First-principles data

[HSE06 hybrid DFT] BaInGe(11-20) surface (space group P3m1), 11.4 Å film (remark: doubtful: it includes the strain energy of another functional's geometry): surface energy γ = 0.6 J/m²
[DFT (PBEsol)] SrMg2Pt (space group R3m), In_Mg defect (site 2 of 2), 12.5% In: average DOS within approximately ±0.4 eV of the Fermi level = 0.529 states/eV per atom
[DFT (PBEsol)] RaMgSbH (space group P3m1): harmonic mean of the directional hole effective masses = 0.591 m₀
[DFT (PBEsol)] MoCo3Al2(101) surface (space group P4/mmm), 13.1 Å film: surface energy γ = 3.1 J/m²
[HSE06 hybrid DFT] Sc6RuGa2(10-10) surface (space group P-62m), 19.8 Å film: average DOS within approximately ±0.2 eV of the Fermi level = 0.681 states/eV per atom
[HSE06+D3] scandium(III) sulfide (space group P-3m1), 2D form, 1 layer: cleavage energy E_cl = 0.2 J/m²
[HISS] Sr2Ir, (110)-oriented slab, about 8 Å thick, with Pt for the outermost Ir (remark: doubtful): average DOS within approximately ±0.2 eV of the Fermi level = 0.503 states/eV per atom
[r2SCAN+D3(BJ)] Sn2S3Te (space group P3m1): average DOS within approximately ±0.4 eV of the Fermi level = 0.195 states/eV per atom
[MVS] CaYS2 (space group P4/mmm): theoretical electronic band gap = 0.0 eV
[r2SCAN meta-GGA] Cd2Ir2AlSn3 (space group Cm): formation energy from the elements = -0.2 eV per atom
[DFT-LDA] Ti2CSb(10-10) surface (space group P6_3/mmc), 13.9 Å film (remark: doubtful: it includes the strain energy of another functional's geometry): surface energy γ = 2.5 J/m²
[HSE06 hybrid DFT] CaRh2GeP(100) surface (space group I4mm), 4.0 Å film: workfunction = 4.1 eV
[HISS] LaRh2P2(100) surface (space group P4/nmm), 6.2 Å film: average DOS within approximately ±0.2 eV of the Fermi level = 0.296 states/eV per atom
[r2SCAN+SOC] TiGeO4(100) surface (space group I-4m2), 5.6 Å film: theoretical lowest direct band-gap energy E_dir = 2.889 eV
[r2SCAN+D3(BJ)] cesium hexafluoroiridate(IV) (space group Fm-3m), V_Cs[0] defect, 36-atom cell: average DOS within approximately ±0.4 eV of the Fermi level = 0.404 states/eV per atom, spin polarization near the Fermi level = -71.27 %, total magnetization of the cell = 5 Bohr magnetons, largest local spin magnetic moment μ_spin = 0.717 Bohr magnetons
[HISS] ScInAlN3(010) surface (space group C2/c), 9.3 Å film: VBM depth below vacuum = 5.6 eV
[TPSS] Cr3Ge (space group Pm-3n): average DOS within approximately ±0.4 eV of the Fermi level = 0.759 states/eV per atom
[DFT-LDA] TaWS3Se (space group Pm), sheet, 3 layers: average DOS within approximately ±0.2 eV of the Fermi level = 0.404 states/eV per atom
[HSE06 hybrid DFT] ordered In0.375Al0.625N (space group Cm), V_In[0] defect (site 3 of 3), 48-atom cell (remark: doubtful): theoretical largest eigenvalue gap in the neighborhood of the Fermi level = 1.081 eV
[r2SCAN+rVV10] Rb2TlBr3(001) surface (space group Immm), 21.5 Å film: theoretical lowest direct band-gap energy E_dir = 4.068 eV
[DD-PBE0] CaH2PbO2Br2 (space group Cm), I_Br defect (site 2 of 2), 1 in 8: theoretical largest eigenvalue gap in the neighborhood of the Fermi level = 4.708 eV, theoretical electronic gap between occupied and empty levels = 4.708 eV
[PET-OMat-S (machine-learned potential)] Sn2Pt3S2Se8 (space group P3m1), P_S defect (next to 3 Pt), 1 in 6 (remark: doubtful: it includes the strain energy of another functional's geometry): energy of substitution = 0.3 eV
[r2SCAN+rVV10] KCr3O8 (space group P-1): largest local spin magnetic moment μ_spin = 2.371 Bohr magnetons
[WC] FeCu2Al4(0001) surface (space group R-3m), 13.2 Å film: average DOS within approximately ±0.2 eV of the Fermi level = 0.412 states/eV per atom, spin polarization near the Fermi level = 34.07 %, largest local spin magnetic moment μ_spin = 0.672 Bohr magnetons